First-principles data

rVV10 run on monoclinic C12Cl8AuN5O3 (C2) finished: formation energy = -0.03 eV per atom
SCAN run on rhombohedral V2Se3 (R-3c) (remark: doubtful: it includes the strain energy of another functional's geometry) finished: formation energy = -0.70 eV per atom
WC run on orthorhombic Mg2MnPN4 (Fmm2) (remark: doubtful: it includes the strain energy of another functional's geometry) finished: formation energy = -0.92 eV per atom
GGA-PBEsol run on tetragonal HfNbO4 (I-4m2) finished: formation energy = -3.02 eV per atom
HSE run on monoclinic K2NiPbO4 (P2/m) finished: formation energy = -1.23 eV per atom
HSE run on tetragonal CsMg4SbP2 (P4/mmm) finished: formation energy = -0.66 eV per atom
PET-OMat-S (machine-learned potential) run on triclinic ZnHg4S4Se (P1) finished: formation energy = -0.26 eV per atom
rSCAN run on trigonal Ga3AlSe3S (P3m1) (remark: doubtful: it includes the strain energy of another functional's geometry) finished: formation energy = -0.76 eV per atom
GGA-PBEsol run on CaIrO3-type MgGeO3 finished: formation energy = -2.11 eV per atom [experiment: MgGeO3 (phase not stated): formation enthalpy -1208.3 kJ/mol (298 K)]
vdW-DF3-opt1 run on monoclinic BiIn2YTe6 (Cm) (remark: doubtful: it includes the strain energy of another functional's geometry) finished: formation energy = -0.51 eV per atom
r²SCAN run on orthorhombic Mn2ReAl5 (Amm2) (remark: doubtful: it includes the strain energy of another functional's geometry) finished: formation energy = -0.24 eV per atom
HSE run on tetragonal MnFe2In3 (P4/mmm) (remark: not the ground state; doubtful: it includes the strain energy of another functional's geometry) finished: formation energy = 0.23 eV per atom
RPA@r2SCAN run on trigonal In2CF2 (P-3m1) (remark: doubtful: it includes the strain energy of another functional's geometry) finished: formation energy = -0.91 eV per atom
MACE-MPA-0 (machine-learned potential) run on rhombohedral Cs3K3As2 (R-3m) finished: formation energy = -0.16 eV per atom
HSE run on rhombohedral SrCaIr3Rh (R-3m) (remark: doubtful: it includes the strain energy of another functional's geometry) finished: formation energy = -0.37 eV per atom
TM run on ZrNb2VN4 (P2/m), spins ferromagnetic (remark: doubtful: it includes the strain energy of another functional's geometry) finished: formation energy = -1.28 eV per atom
LAK run on rhombohedral LiIr2AgO6 (R3) (remark: doubtful: it includes the strain energy of another functional's geometry) finished: formation energy = -0.91 eV per atom
DFT-LDA run on cubic SnTiCl6 (Fm-3m) finished: formation energy = -1.51 eV per atom
vdW-DF-cx run on monoclinic Tl2AsGeH (P21/m) (remark: doubtful: it includes the strain energy of another functional's geometry) finished: formation energy = 0.10 eV per atom
DFT-LDA run on rhombohedral CsNa2Sb (R3m) (remark: doubtful: it includes the strain energy of another functional's geometry) finished: formation energy = -0.41 eV per atom
MACE-MPA-0 (machine-learned potential) run on cubic Ti3MnPt12 (Im-3m) finished: formation energy = -0.77 eV per atom
GGA-PBEsol run on tetragonal Ga5As2P3 (I-4m2) finished: formation energy = -0.36 eV per atom
r²SCAN run on Cu2ZnSiTe3S (Pc) finished: formation energy = -0.31 eV per atom
r²SCAN run on Pt4Al (I4/m) finished: formation energy = -0.49 eV per atom